Computed values

FeNiMn2O6 [R3, #146], using the FeNiTi2O6 cell parameters; PBEsol (remark: doubtful: the run may have ended in a false, metastable or unconverged electronic or spin state); total magnetic moment per atom: 1.1 Bohr magnetons per atom
Fe7Pt [I4/mmm, #139]; r²SCAN+rVV10; total magnetic moment per atom: 2.5 Bohr magnetons per atom
CuMnO2 [P-1], +1% uniaxial strain along [100]; MS2; total magnetic moment per atom: 0.0 Bohr magnetons per atom
Cu3Fe2Co [Pm, #6], at p = 6 GPa; PBEsol; total magnetic moment per atom: 1.1 Bohr magnetons per atom
La2FeNiO6 [R-3, #148]; HSE06 (remark: doubtful: the run may have ended in a false, metastable or unconverged electronic or spin state); total magnetic moment per atom: 0.4 Bohr magnetons per atom
Ba2GdSbO6 [Fm-3m, #225]; LC-ωPBE; total magnetic moment per atom: 0.7 Bohr magnetons per atom
H6VO3F3 [R3m, #160], at p = 1.5 GPa; r²SCANh; total magnetic moment per atom: 0.2 Bohr magnetons per atom
MoWRh2Co4 [Amm2, #38]; vdW-DF-cx; total magnetic moment per atom: 0.2 Bohr magnetons per atom
CuAgIrBr6 [R3], +1.2% biaxial strain in the (0001) plane; optPBE-vdW (remark: doubtful: the smearing may have much effect on the result); total magnetic moment per atom: 0.1 Bohr magnetons per atom
Ba3SrFe2Se9 [P3m1], at 1.5 GPa; PBEsol (remark: not the ground state); total magnetic moment per atom: 0.0 Bohr magnetons per atom
VPtS4 [P-3m1, #164]; r²SCAN+rVV10; total magnetic moment per atom: 0.2 Bohr magnetons per atom
UNi2B2C [I4/mmm], +2.25% uniaxial strain along [110], other dimensions held; PBEsol; total magnetic moment per atom: 0.0 Bohr magnetons per atom
CrNi6Sb [P4/mmm]; WC; total magnetic moment per atom: 0.3 Bohr magnetons per atom
1T-VTe2 [P-3m1, #164], (0001) biaxial strain, ε = +3%; LDA; total magnetic moment per atom: 0.1 Bohr magnetons per atom
BiFeO3 [R3c, #161]; AM05 (remark: not the ground state); total magnetic moment per atom: 0.7 Bohr magnetons per atom; vs measured: BiFeO3 (perovskite): saturation moment per atom 0.01 μB (in a saturating field, 5 K, weak ferromagnetism of canted antiferromagnet, epitaxial film, SQUID magnetometry)
O [P42/mnm, #136], at p = 8 GPa; LDA+SOC; total magnetic moment per atom: 1.0 Bohr magnetons per atom